{"formula": "gallium(III) phosphide", "case": "point defect Alᵢ", "xc": "r²SCAN", "distance from the Al atom to its nearest neighbour, P (charge +3) [Å]": 2.34, "distance from the Al atom to its nearest neighbour, P (charge -1) [Å]": 2.31}
{"formula": "zincblende boron phosphide", "case": "point defect Al_B", "xc": "r²SCAN", "distance from the Al atom to its nearest neighbour, P (charge 0) [Å]": 2.17, "displacement of the Al atom from the lattice site (charge 0) [Å]": 0.01}